Simulation summary

LiYbO2 [I41/amd], (103) surface, ending in Li over O and O, from the bulk band edges by r²SCAN -> electron affinity 4.08 eV